DFT results

formula; symmetry; method; result
Hf6AgAs2; P-62m; r2SCAN; "shear elastic modulus 66.9 GPa; modulus of elasticity 173 GPa; negative ratio of transverse to axial strain 0.29; density ρ 12.5 g cm⁻³; bulk modulus of elasticity 138 GPa; universal anisotropy factor A_U 0.51"
Ti3NbO8; C2/m; HSE06; theoretical electronic band gap 1.04 eV